SiH3CH3(ads) → CH3(ads) + SiH3(ads) on Si-terminated MoSi2(112) (tetragonal phase) precovered with 4.0×10¹⁴ N(CH3)2 per cm², periodic surface cell of 1.24 square nanometres / harmonic transition-state theory on RPBE//rev-vdW-DF2 (remark: the barrier may be too low, as DFT didn't follow the whole path; the reactant is unbound in this method, so this means little) / log10 of the forward rate constant in s⁻¹ (200 °C) -10.2 / log10 of the forward rate constant in s⁻¹ (300 °C) -6.1 / log10 of the forward rate constant in s⁻¹ (400 °C) -3.3
O2(a) → 2 O(a) step on a NiAl(100) slab with Al termination / harmonic transition-state theory on r2SCAN+rVV10//rev-vdW-DF2 (remark: the same calculation in rev-vdW-DF2 missed its lab check on barriers; the path may rise further; it probably has a faster way to split; only an estimate, as no saddle converged) / log10 of the forward rate constant in s⁻¹ (200 °C) 12.2 / log10 of the forward rate constant in s⁻¹ (300 °C) 12.2 / log10 of the forward rate constant in s⁻¹ (400 °C) 12.2 / log10 of the backward rate constant in s⁻¹ (300 °C, per site at unit coverages) -28.4 / log10 of the reaction probability per collision from the gas (300 °C) 0.0
reaction Cu(P(CH3)3)(acac)* → Cu(CH3C(O)CHC(CH2)O)(P(CH3)3)* + H* on Al-terminated θ-CuAl2(001) precovered with 15.9 Al per nm², 1.83 nm² cell, acac: acetylacetonate / harmonic transition-state theory on RPBE//rev-vdW-DF2 (remark: an adsorbed state may be short-lived; the surface itself rearranges; may be too fast, as any rise to the separated fragments isn't counted) / log10 of the forward rate constant in s⁻¹ (200 °C) 3.1 / log10 of the forward rate constant in s⁻¹ (300 °C) 4.9 / log10 of the forward rate constant in s⁻¹ (400 °C) 6.2
reaction CH3CH(CH3)OH* → CH3C(CH3)OH* + H* on Ru(0001) precovered with 2.9 TMM per nm², 1.02 nm² cell, tmm: trimethylenemethane / harmonic transition-state theory on rev-vdW-DF2 (remark: this method missed its lab check on clean surfaces' barriers; may be too fast, as any rise to the separated fragments isn't counted) / log10 of the forward rate constant in s⁻¹ (200 °C) -2.8 / log10 of the forward rate constant in s⁻¹ (300 °C) -0.5 / log10 of the forward rate constant in s⁻¹ (400 °C) 1.1 / log10 of the reaction probability per collision from the gas (300 °C, if the layer doesn't block it) -13.5
fragmentation of surface-bound MoP(PF3)2 into surface-bound MoP(PF3) and PF3 on the (001) face of beta-Mo2N terminated by molybdenum and nitrogen / harmonic transition-state theory on rev-vdW-DF2 (remark: this method missed its lab check on barriers; the barrier may be too low, as DFT didn't follow the whole path) / log10 of the forward rate constant in s⁻¹ (200 °C) 0.7 / log10 of the forward rate constant in s⁻¹ (300 °C) 2.9 / log10 of the forward rate constant in s⁻¹ (400 °C) 4.5 / log10 of the backward rate constant in s⁻¹ (300 °C, per site at unit coverages) 2.4
reaction Rh(EtCp)(CO)2* → Rh(EtCp)(CO)* + CO* on Rh(111) precovered with 10.2 H per nm², periodic surface cell of 1.57 square nanometres / harmonic transition-state theory on RPBE//rev-vdW-DF2 (remark: may be too fast, as any rise to the separated fragments isn't counted) / log10 of the forward rate constant in s⁻¹ (200 °C) 12.2 / log10 of the forward rate constant in s⁻¹ (300 °C) 12.4 / log10 of the forward rate constant in s⁻¹ (400 °C) 12.5 / log10 of the reaction probability per collision from the gas (300 °C, if the layer doesn't block it) 0.0
reaction Ir(MeCp)(chd)* → Ir(chd)* + (MeCp)* on Ir(211) precovered with 5.5 H per nm², 1.82 nm² cell, chd: 1,3-cyclohexadiene / harmonic transition-state theory on RPBE//rev-vdW-DF2 (remark: an adsorbate's ring lies on the surface, and has nearly left its metal; may be too fast, as any rise to the separated fragments isn't counted) / log10 of the forward rate constant in s⁻¹ (200 °C) 11.9 / log10 of the forward rate constant in s⁻¹ (300 °C) 12.2 / log10 of the forward rate constant in s⁻¹ (400 °C) 12.4
surface reaction CH3NC(CH3)NCH2_ads → CH3NC(CH3)NCH_ads + H_ads on RuAl(110), Al/Ru termination / harmonic transition-state theory on r2SCAN+rVV10//rev-vdW-DF2 (remark: the same calculation in rev-vdW-DF2 missed its lab check on barriers; the slab's lower magnetic state isn't used) / log10 of the forward rate constant in s⁻¹ (200 °C) 13.0 / log10 of the forward rate constant in s⁻¹ (300 °C) 13.1 / log10 of the forward rate constant in s⁻¹ (400 °C) 13.1 / log10 of the backward rate constant in s⁻¹ (300 °C, per site at unit coverages) 6.7 / log10 of the reaction probability per collision from the gas (300 °C) 0.0
reaction Ti(N(CH3)2)3* → Ti(N(CH3)2)2* + N(CH3)2* on Si/Ti-terminated C54-TiSi2(131) (axes a < b < c) / harmonic transition-state theory on optB88-vdW//rev-vdW-DF2 (remark: the same calculation in rev-vdW-DF2 missed its lab check on barriers) / log10 of the forward rate constant in s⁻¹ (200 °C) 1.4 / log10 of the forward rate constant in s⁻¹ (300 °C) 3.3 / log10 of the forward rate constant in s⁻¹ (400 °C) 4.7 / log10 of the backward rate constant in s⁻¹ (300 °C, per site at unit coverages) 0.0
surface reaction SiH2N(C(CH3)(NCH3))(CH3)(ads) → Me-amd(ads) + SiH2(ads) on CoSi2(110) (Co/Si termination), Me-amd: N,N'-dimethylacetamidinate / harmonic transition-state theory on RPBE//rev-vdW-DF2 / log10 of the forward rate constant in s⁻¹ (200 °C) 9.9 / log10 of the forward rate constant in s⁻¹ (300 °C) 10.5 / log10 of the forward rate constant in s⁻¹ (400 °C) 11.0 / log10 of the backward rate constant in s⁻¹ (300 °C, per site at unit coverages) 5.2
H-transfer step AlH3(N(CH3)3)* → AlH2(N(CH3)3)* + H* on Mo(110) carrying 14.3 preadsorbed Al per nm², periodic surface cell of 1.12 square nanometres / harmonic transition-state theory on r2SCAN+rVV10//rev-vdW-DF2 (remark: the same calculation in rev-vdW-DF2 missed its lab check on clean surfaces' barriers; may be too fast, as any rise to the separated fragments isn't counted) / log10 of the forward rate constant in s⁻¹ (200 °C) 8.2 / log10 of the forward rate constant in s⁻¹ (300 °C) 9.1 / log10 of the forward rate constant in s⁻¹ (400 °C) 9.7 / log10 of the reaction probability per collision from the gas (300 °C) 0.0
surface reaction Ni(cyclo[CCHCHCHCH])_ads → Ni_ads + cyclo[CCHCHCHCH]_ads on Ni(111) / harmonic transition-state theory on rev-vdW-DF2 (remark: this method missed its lab check on barriers; an adsorbate's ring lies on the surface, and has nearly left its metal; the saddle has no imaginary mode on a rigid slab) / log10 of the forward rate constant in s⁻¹ (200 °C) 4.2 / log10 of the forward rate constant in s⁻¹ (300 °C) 5.7 / log10 of the forward rate constant in s⁻¹ (400 °C) 6.7